Computed values

Calculations on the reaction [C6H4N3]H* + HfCp(NMe2)3 → [C6H4N3]Hf(C5H5)(NMe2)2* + HNMe2 (HfCp(NMe2)3 = (cyclopentadienyl)tris(dimethylamido)hafnium) at a full inhibitor layer of benzotriazole (bound by benzotriazole → C6H5N3*; 2.0 per nm²) on pristine W(110) (1.48 nm² surface unit cell, gas-phase pressure of 10 Pa) with transition-state theory on r2SCAN+rVV10 (remark: not checked against measurements; a spectator ligand has slipped on or left its metal; from a constrained structure, not a true saddle; with estimated vibrations) yield a log10 of the site-normalised net rate (s⁻¹) at 150 °C, parallel reactions not considered of -4.9, a log10 of the site-normalised net rate (s⁻¹) at 250 °C, parallel reactions not considered of -5.3 and a log10 of the site-normalised net rate (s⁻¹) at 350 °C, parallel reactions not considered of -5.6. With RPBE//rev-vdW-DF2, we obtain for the reaction CH3C(O)CHC(O)CHO* → CH3C(O)CHC(O)CO* + H* on Cu(111) (remark: not checked against measurements) a ΔE_rxn (species adsorbed separately) of 0.15 eV. Calculations on the SiH2CH3 adsorbate on the Si termination of HfSi(210) (axis convention b < c < a) with rev-vdW-DF2 yield a minimum Si-Si bond length between adsorbate and surface of 2.35 Å, a d(Si_ads–Hf_surf), shortest of 2.76 Å, a d(H_ads–Hf_surf), shortest of 2.07 Å, a carbon–hydrogen bond length in the adsorbate of 1.10 Å, a carbon–silicon bond length in the adsorbate of 1.88 Å and a longest intra-adsorbate Si-H bond length of 1.59 Å. With ωB97M-V//r2SCAN+rVV10, we obtain for the reaction O-Ru(C5H5)(CO)2* + H2O → O-Ru(OH)(CO)2* + CpH (co-reactant's ligand exchange; following O-H* + RuCpEt(CO)2 → O-Ru(C5H5)(CO)2* + C2H6; the grafted Ru is bonded to one O of the surface) on α-cristobalite SiO2(101) with 4.9 single Si-OH groups per nm² (1.63 nm² surface cell) (remark: r2SCAN+rVV10 missed its lab check on barriers) a ΔE‡ (from the adsorbed state) of 2.22 eV, an ETS relative to separated reactants of 1.57 eV, an Ea,rev (from adsorbed products) of 0.58 eV and an overall kinetic barrier for reaction and desorption (largest cumulative climb between any state and a later one) of 3.36 eV. With harmonic transition-state theory on rev-vdW-DF2, we obtain for SiH3SiH2 dissociation into SiH3 and SiH2 on the Ni-terminated (100) surface of δ-Ni2Si (lattice axes b < a < c) (remark: this method missed its lab check on barriers; a bond is so stretched that an adsorbate may be little more than its pieces; the barrier may be too low, as DFT didn't follow the whole path) a log10 of the forward rate constant in s⁻¹ at 200 °C of 9.0, a log10 of the forward rate constant in s⁻¹ at 300 °C of 9.6 and a log10 of the forward rate constant in s⁻¹ at 400 °C of 10.0. With binary-encounter-Bethe (BEB) theory on Hartree-Fock orbitals with an ωB97M-V threshold, we obtain for gaseous GeMe3(NHMe) (name: trimethyl(methylamino)germane) (remark: not checked against measurements) a total electron-impact ionization cross section at 70 eV of 17.5 Å², a total electron-impact ionization cross section at 100 eV of 16.9 Å², a total electron-impact ionization cross section at 200 eV of 13.2 Å², a total electron-impact ionization cross section at 500 eV of 7.66 Å² and a total electron-impact ionization cross section at 1000 eV of 4.62 Å². With LAK with a full core hole on r2SCAN geometries, we obtain for an O atom (of a hydroxyl; neighbours Zn at 2.13 Å (which has 5 O), In at 2.21 Å (5 O), In at 2.49 Å (6 O); H at 0.970 Å; 0.97 Å from the defect) at interstitial H (charge +1; as a hydroxyl; nearest metals Zn at 2.4 Å, Zn at 2.5 Å, In at 2.6 Å, In at 2.8 Å and Ga at 3.3 Å) in amorphous InGaZnO4 (cooled at 3 K/ps) (1 eV broadening, energy scale calibrated to ZnO's measured peak) (remark: such values missed their lab check; a learned potential made the glass) a leading-edge position of the O K-edge XAS at σ_abs = 0.25 Mb of 533.07 eV, a spectral centroid Ec of the oxygen K-edge absorption in the range 528 to 548 eV of 539.03 eV, an E_peak (O K-edge XAS, peak 1 of 2) of 535.2 eV and an O K-edge absorption peak energy (2nd of 2 peaks) of 538.8 eV. With r2SCAN + T-matrix and Boltzmann transport, we obtain for Ag in an interstitial position in elemental silicon (1E20 defects/cc, defect charge +1, free-carrier scattering off) (remark: this method missed its lab check on dopants that give free carriers) a mean phonon-defect scattering rate τ⁻¹ at a frequency of 1 THz of 0.80 ns⁻¹, a mean phonon-defect scattering rate τ⁻¹ at a frequency of 1.5 THz of 13 ns⁻¹, a mean phonon-defect scattering rate τ⁻¹ at a frequency of 2 THz of 720 ns⁻¹, a mean phonon-defect scattering rate τ⁻¹ at a frequency of 3 THz of 42 ns⁻¹, a mean phonon-defect scattering rate τ⁻¹ at a frequency of 4 THz of 76 ns⁻¹ and a mean phonon-defect scattering rate τ⁻¹ at a frequency of 6 THz of 120 ns⁻¹. With HSE06 ΔSCF, we obtain for a Si atom (bonded to 2 O at 1.62 to 1.66 Å and 2 Si at 2.43 to 2.48 Å; 4.4 Å from the defect's centre; 0.5 Å into the Si from the interface) at interstitial H (charge +1; 0.9 Å into the Si from the interface) in a stack of Si4O5N2 on Si(001) (remark: atoms' shifts narrowly missed their lab check; one small model of the interface; the frozen core made Si's shifts 12% too large in test molecules) a ΔBE(Si 2p) vs. the interior mean of defect-free Si of 2.46 eV. Calculations on the reaction SiHCl2* → SiCl2* + H* (decomposition of an adsorbed fragment; the group's H moves to a surface Si atom that is three or more bonds from its site, and its Si atom bonds to a surface Ge atom that is two bonds from its site) at the two atoms of one dimer (Si-SiHCl2 and Si-H) on otherwise clean Si0.5Ge0.5(001)-2×1, strained to the lattice of Si (−2.0%) (2.36 nm² cell) with r2SCAN+rVV10 (remark: this method missed its lab check on barriers; a lower path may exist; one random arrangement of the alloy; the reference surface relaxed to a lower form) yield a forward activation energy of 1.82 eV and a backward reaction barrier of 2.34 eV. Calculations on the gas-phase abstraction Rh(C2H4)2(acac) + CH3 → Rh(CH3C(O)CHC(CH2)O)(C2H4)2 + CH4 (acac: acetylacetonate) with transition-state theory with Eckart tunneling on PW6B95-D3(BJ)//ωB97X-D3(BJ) (remark: not checked against measurements) yield a log₁₀ of the rate coefficient in cm³ molecule⁻¹ s⁻¹ at 100 °C in the high-pressure limit of -16.1, a log₁₀ of the rate coefficient in cm³ molecule⁻¹ s⁻¹ at 200 °C in the high-pressure limit of -15.4, a log₁₀ of the rate coefficient in cm³ molecule⁻¹ s⁻¹ at 300 °C in the high-pressure limit of -15.0 and a log₁₀ of the rate coefficient in cm³ molecule⁻¹ s⁻¹ at 400 °C in the high-pressure limit of -14.6. With DFT-r2SCAN, we obtain for Ti at the Σ11 (113) symmetric tilt boundary about [1-10] in fcc Al (substitutional solute on the Al site, 2.52 atoms nm⁻²) a shortest Ti–Al interatomic distance of 2.78 Å and a GB expansion along the plane normal, referenced to the clean GB of 0.01 Å. With PBE0-D3(BJ)//ωB97X-D3(BJ), we obtain for the gas-phase reaction MoO2Br2 + Si(OCH3)(OSiH3)3 → MoO2(OSi(OSiH3)3)Br + CH3Br (second reactant: a molecular model of a methoxy group; surface modeled: silica) (remark: not checked against measurements) an enthalpic barrier at 298 K from infinitely separated reactants along the singlet reaction path of 187.8 kJ/mol. Calculations on the aqueous half-reaction [Au(H2O)4]³⁺ + 2 e⁻ ⇌ [Au(H2O)2]⁺ + 2 H2O with PBE0-D3(BJ)/SMD//B3LYP-D4 with no outer waters and a literature proton hydration energy (remark: the same calculation in ωB97M-V/SMD missed its lab check; the method's mean absolute error on like measurements is 0.38 V) yield a standard redox potential (vs. SHE) of 2.25 V. With r2SCAN molecular dynamics, we obtain for one impact of a neutral 35 eV Ar atom on bare monoclinic HfO2(-111) slab (θ = 0° from the surface normal, impact parameter b = 0.80 Å (O, depth 1.2 Å) and 1.59 Å (Hf, depth 1.2 Å), T_slab = 0 K, depth = 0 at the topmost host atom, negative above) (remark: one trajectory, not a mean) a projectile depth position (t = 40.1 fs) of 0.83 Å, a projectile depth position (t = 79.4 fs) of 1.05 Å, a projectile depth position (t = 119.8 fs) of 0.04 Å, a projectile depth position (t = 175.9 fs) of -1.83 Å and a projectile depth position (t = 211.9 fs) of -3.06 Å. Calculations on an O atom (bonded to 1 Nb at 1.94 Å and 2 Hf at 2.05 to 2.24 Å; bonded to the added Nb; 4.3 Å into the monoclinic HfO2(010) from the electrode's outer plane) at Nb on Hf's site (2.9 Å into the monoclinic HfO2(010) from the electrode's outer plane) in a stack of monoclinic HfO2(010) between TiN(001) electrodes with 3.7 more O per nm² with PBEsol ΔSCF on r2SCAN geometries (remark: atoms' shifts narrowly missed their lab check; one small model of the interface; the shift's zero is unsure by a few tenths of an eV) yield an O 1s binding energy minus its mean over atoms 3 to 5.5 Å from the metal in monoclinic HfO2(010) without the defect of -0.28 eV, an initial-state part of the O 1s XPS chemical shift, measured from the mean line position 3–5.5 Å away from the metal in (010)-oriented monoclinic HfO2 with the defect absent of 0.07 eV and a final-state (screening) component of the O 1s binding-energy shift with respect to the mean peak position 3–5.5 Å from the metal in monoclinic HfO2(010) without the defect of -0.35 eV.